Computed values

Q: What does rev-vdW-DF2 give for cyclo[CCH2CH2CHCHCH2CH2CH] adsorbed on Ir(111) precovered with 5.0 O per nm² (slab cell with a surface area of 1.61 nm²)?
A: The nearest-neighbour C_ads–Ir_surf distance is 2.09 Å and the maximum C–C bond distance in the adsorbate is 1.56 Å.

Task: estimate the rev-vdW-DF2 result for CH2CHCHCCCH2 adsorbed on Al/Ir-terminated IrAl(110).
Answer: nearest-neighbour C_ads–Ir_surf distance 2.08 Å, nearest-neighbour C_ads–Al_surf distance 2.27 Å and maximum C–C bond distance in the adsorbate 1.49 Å